Computed values

| compound | symmetry | theory | result | experiment |
|---|---|---|---|---|
| SrZr4SbN2 | Cmcm | DFT-r2SCAN | mass density 6.21 g/cc; ΔE vs. competing phases 54 meV per atom; cohesive energy Ec 5.90 eV atom⁻¹; D(EF) 0.55 per eV per atom | - |
| Hf2MnCd2 | I4/mmm | DFT-r2SCAN | mass density 10.68 g/cc; ΔE vs. competing phases 56 meV per atom; cohesive energy Ec 3.68 eV atom⁻¹; D(EF) 0.54 per eV per atom | - |
| Lu3Ga2Al3O12 garnet | - | DFT-r2SCAN | mass density 7.13 g/cc; ΔE vs. competing phases 14 meV per atom; cohesive energy Ec 6.39 eV atom⁻¹ | - |
| K8Ba8Nb7AsS32 | #6 | HSEsol | mass density 3.35 g/cc | - |
| olivine-type BeAl2O4 | - | r2SCAN+rVV10 | mass density 3.72 g/cc; ΔE vs. competing phases -16 meV per atom; cohesive energy Ec 6.54 eV atom⁻¹ | density = 3.73 g/cm³ (chrysoberyl, alexandrite variety) |
| cubic CuFe2O4 | Fd-3m | DFT-r2SCAN | mass density 5.42 g/cc; ΔE vs. competing phases 115 meV per atom; cohesive energy Ec 4.82 eV atom⁻¹ | density = 5.42 g/cm³ (cubic spinel, 298 K, X-ray density) |
| In2Ti2Ta2N3 | #166 | DFT-r2SCAN | mass density 9.91 g/cc; ΔE vs. competing phases 101 meV per atom; cohesive energy Ec 6.05 eV atom⁻¹; D(EF) 0.32 per eV per atom | - |
| Li2YCuP2 | #156 | DFT-r2SCAN | mass density 4.14 g/cc; ΔE vs. competing phases 1 meV per atom; cohesive energy Ec 4.04 eV atom⁻¹ | - |
| Ba5Nb5O14 | #10 | DFT-r2SCAN | mass density 6.63 g/cc; ΔE vs. competing phases 69 meV per atom; cohesive energy Ec 6.39 eV atom⁻¹; D(EF) 0.26 per eV per atom | - |
| RbSbTe2 | #166 | r2SCAN+rVV10 | mass density 5.21 g/cc; ΔE vs. competing phases -4 meV per atom; cohesive energy Ec 2.76 eV atom⁻¹ | - |
| LiRh3O6 | #10 | DFT-r2SCAN | mass density 6.06 g/cc; ΔE vs. competing phases 115 meV per atom; cohesive energy Ec 4.53 eV atom⁻¹; D(EF) 0.59 per eV per atom | - |
| Al2Se3 | #9 | DFT-r2SCAN | mass density 3.83 g/cc; ΔE vs. competing phases -43 meV per atom; cohesive energy Ec 3.96 eV atom⁻¹ | density = 3.91 g/cm³ (monoclinic); Al2Se3 (phase not stated): cohesive energy = 3.93 eV per atom (heats of formation) |
| CsBa11La4Au24Zn8 | #191 | DFT-r2SCAN | mass density 9.43 g/cc; ΔE vs. competing phases 21 meV per atom; cohesive energy Ec 3.47 eV atom⁻¹; D(EF) 0.60 per eV per atom | - |
| Li2SiN2 | #122 | DFT-r2SCAN | mass density 2.53 g/cc; ΔE vs. competing phases -52 meV per atom; cohesive energy Ec 4.60 eV atom⁻¹ | - |
| In3N | #44 | DFT-r2SCAN | mass density 6.91 g/cc; cohesive energy Ec 2.85 eV atom⁻¹; D(EF) 0.323 per eV per atom | - |
| Hf4ReOs3 | #229 | BEEF-vdW | mass density 17.53 g/cc; D(EF) 0.38 per eV per atom | - |